Simulation summary

We ran revPBE+D3 on C5H4OS2 (P21) and found that its density is 1.63 g/cm³. When V2IrB2 (#127) is calculated with r2SCAN, the density is 10.22 g/cm³, the energy above competing phases is 96 meV/atom, the cohesive energy is 6.47 eV/atom and the states at Fermi level is 0.74 per eV per atom. When Ag2ZnFe2S5 (Cc) is calculated with r2SCAN, the density is 4.44 g/cm³, the energy above competing phases is 35 meV/atom and the cohesive energy is 3.65 eV/atom. We ran r2SCAN on RbMnPdF6 (#119) and found that its density is 4.34 g/cm³, its energy above competing phases is 66 meV/atom, its cohesive energy is 3.91 eV/atom and its states at Fermi level is 0.03 per eV per atom.